MnNiP (P4/nmm, tetragonal), (001) surface, film 11.6 angstroms in thickness; DFT-PBEsol; specific surface energy: 2.17 J m-2
Sc2Pd2Ga (Immm, orthorhombic), (100) surface, film 4.3 angstroms in thickness; DFT-PBEsol; specific surface energy: 1.58 J m-2
In3AlSb4 (P3m1), (11-20) surface, 11.3 Å film; PET-OMAD-S (machine-learned potential); specific surface energy: 0.40 J m-2
YZrHCl (R3m, rhombohedral), (11-20) surface, film 3.5 angstroms in thickness; DFT-r2SCAN (remark: doubtful: it includes the strain energy of another functional's geometry); specific surface energy: 1.01 J m-2
MoAlN2 (P3m1, trigonal), (11-20) surface, film 9.0 angstroms in thickness; rev-vdW-DF2 (remark: doubtful: it includes the strain energy of another functional's geometry); specific surface energy: 1.45 J m-2
PtAg2 (P2/m), (100) surface, 13.8 Å film; DFT-PBEsol; specific surface energy: 1.20 J m-2
β-polonium, (10-10) surface, film 8.2 angstroms in thickness; DFT-HSE06 (remark: doubtful: it includes the strain energy of another functional's geometry); specific surface energy: 0.16 J m-2
TaWCo4 (P63mc, hexagonal), (10-10) surface, film 12.1 angstroms in thickness; PET-OMat-S (machine-learned potential); specific surface energy: 2.68 J m-2
Hf5Ru6Sn (Immm, orthorhombic), (001) surface, film 20.4 angstroms in thickness; DFT-HSE06 (remark: doubtful: it includes the strain energy of another functional's geometry); specific surface energy: 2.93 J m-2
Au6CuIn2 (P42/mnm, tetragonal), (001) surface, film 8.0 angstroms in thickness; HISS (remark: doubtful: it includes the strain energy of another functional's geometry); specific surface energy: 1.07 J m-2
NaCa3Bi2H (Immm, orthorhombic), (100) surface, film 9.2 angstroms in thickness; DFT-r2SCAN; specific surface energy: 0.85 J m-2
orthorhombic tricopper germanide, (001) surface, film 13.5 angstroms in thickness; DFT-HSE06 (remark: doubtful: it includes the strain energy of another functional's geometry); specific surface energy: 0.99 J m-2
Sr5AgO6 (C2/m, monoclinic), (010) surface, film 15.8 angstroms in thickness; DFT-PBEsol; specific surface energy: 1.03 J m-2
Ti4RuPd (P4/mmm, tetragonal), (101) surface, film 8.7 angstroms in thickness; DFT-PBEsol; specific surface energy: 2.42 J m-2
TiCuAl2 (R-3m, rhombohedral), (11-20) surface, film 4.2 angstroms in thickness; r²SCAN+D3(BJ) (remark: doubtful: it includes the strain energy of another functional's geometry); specific surface energy: 1.69 J m-2
InGaAs2 (Pmc21, orthorhombic), (010) surface, film 21.6 angstroms in thickness; MACE-MPA-0 (machine-learned potential); specific surface energy: 0.47 J m-2
Zr4AuAs (P4/mcc, tetragonal), (101) surface, film 6.3 angstroms in thickness; DFT-PBEsol; specific surface energy: 1.77 J m-2
Sr2PtZn (P21/m, monoclinic), (010) surface, film 6.6 angstroms in thickness; DFT-HSE06 (remark: doubtful: it includes the strain energy of another functional's geometry); specific surface energy: 0.62 J m-2
V2HfMoO8 (Cmm2, orthorhombic), (010) surface, film 10.0 angstroms in thickness; DFT-HSE06 (remark: doubtful: it includes the strain energy of another functional's geometry); specific surface energy: 0.41 J m-2
Pb4SSe2Te (P4/mmm, tetragonal), (110) surface, film 6.2 angstroms in thickness; r²SCAN+rVV10; specific surface energy: 0.24 J m-2
Cd5Se3Te2 (R3m, rhombohedral), (010) surface, film 8.8 angstroms in thickness; DFT-r2SCAN; specific surface energy: 0.28 J m-2
Zr2NbBi (P4/mmm, tetragonal), (110) surface, film 10.4 angstroms in thickness; r²SCAN+SOC (remark: doubtful: it includes the strain energy of another functional's geometry); specific surface energy: 1.28 J m-2
Ca2Zn3 (Immm, orthorhombic), (100) surface, film 8.8 angstroms in thickness; BLYP; specific surface energy: 0.81 J m-2
Fe8Co (I4/mmm, tetragonal), (100) surface, film 8.4 angstroms in thickness; SevenNet-0 (machine-learned potential); specific surface energy: 1.93 J m-2
Li2PbGeSe4 (I-42m, tetragonal), (100) surface, film 10.3 angstroms in thickness; WC (remark: doubtful: it includes the strain energy of another functional's geometry); specific surface energy: 0.42 J m-2
Sc2RuGeSi (C2/m), (010) surface, 4.0 Å film; PET-OMat-S (machine-learned potential); specific surface energy: 1.74 J m-2
hafnium germanate (I41/amd, tetragonal), (110) surface, film 11.8 angstroms in thickness; HSE12s (remark: doubtful: it includes the strain energy of another functional's geometry); specific surface energy: 1.31 J m-2
Si4CGe3 (I-42m, tetragonal), (100) surface, film 13.1 angstroms in thickness; DFT-HSE06 (remark: doubtful: it includes the strain energy of another functional's geometry); specific surface energy: 1.52 J m-2
NaCl-type barium polonide, (110) surface, film 7.5 angstroms in thickness; r²SCAN+D4+SOC (remark: doubtful: it includes the strain energy of another functional's geometry); specific surface energy: 0.60 J m-2
Pd2Au3CuSn6 (P-3m1), (10-10) surface, 3.6 Å film; DFT-PBEsol; specific surface energy: 0.79 J m-2
TaAlSi (P3212, trigonal), (0001) surface, film 6.7 angstroms in thickness; WC (remark: doubtful: it includes the strain energy of another functional's geometry); specific surface energy: 2.21 J m-2
Mg2Sc2MnS6 (C2/m), (110) surface, 15.7 Å film; PET-OMat-S (machine-learned potential); specific surface energy: 0.65 J m-2